Within r2SCAN+rVV10, RbLiBe2F6 (P1) is found to have an ε(0) of 5.
Within DFT (r2SCAN), tetragonal ThPb2O4 (I4/mmm) is found to have a high-frequency dielectric constant ε_∞ (r2SCAN) of 4.95.
Within DFT (r2SCAN), Y3InC (Pm-3m) is found to have a theoretical density of 5.49 g/cm^3, an energy relative to competing phases of -110 meV atom⁻¹, an E_coh of 5.17 eV/atom and a density of states at the Fermi level of 0.07 per eV per atom.
monoclinic KNH2 (P21/m) was studied in hybrid DFT (HSE06), where its calculated bandgap energy equals 3.6 eV.